First-principles data

r2SCAN+SOC run on SnRa₂ (Fm3̄m), (111)-oriented surface, t_film = 4.9 Å finished: surface energy = 0.3 J/m²
r2SCAN+SOC run on Zn₈PtCa₃ (R3̄m), neutral Ca vacancy (VCa) (16-fold site), 48-atom host supercell finished: density of states within about 0.4 eV of the Fermi level = 0.396 states/eV per atom